Formula & Case & Method & Result \\
\hline
Mg-doped rocksalt ZnS with 50% of the cation sites substituted & fully relaxed, single Zn$_{24}$Mg$_{24}$S$_{48}$ SQS & r²SCAN+rVV10 & mean Bader charge of Zn 1.06 e; mean Bader charge of Mg 1.71 e; mean Bader charge of S -1.38 e \\
h-BN-like ZnO with 4.17% Ti and 4.17% compensating vacancies on the cation sublattice, constrained to be planar & fully relaxed, single Zn$_{44}$Ti$_{2}$O$_{48}$ SQS & r²SCAN+rVV10 & mean Bader charge of Zn 1.31 e; mean Bader charge of Ti 2.26 e; mean Bader charge of O -1.30 e \\
rock salt Zn0.67Mg0.33O with Ti on 4.17% of the cation sites and compensating vacancies on 4.17% of the cation sites & stress-free, one quasi-random Zn28Mg16Ti2O48 cell & r²SCAN+rVV10 & mean Bader charge of Zn 1.33 e; mean Bader charge of Mg 1.75 e; mean Bader charge of Ti 2.33 e; mean Bader charge of O -1.45 e \\
wurtzite ZnS doped with 33.3% Cd on the cation sites & fully relaxed, single Zn$_{32}$Cd$_{16}$S$_{48}$ SQS & r²SCAN+rVV10 & mean Bader charge of Zn 0.97 e; mean Bader charge of Cd 0.93 e; mean Bader charge of S -0.96 e \\
w-Zn$_{0.67}$Mg$_{0.33}$O with 4.17% La and 2.08% compensating vacancies on the cation sublattice & fully relaxed, single Zn$_{29}$Mg$_{16}$La$_{2}$O$_{48}$ SQS & r²SCAN+rVV10 & mean Bader charge of Zn 1.27 e; mean Bader charge of Mg 1.74 e; mean Bader charge of La 2.07 e; mean Bader charge of O -1.43 e \\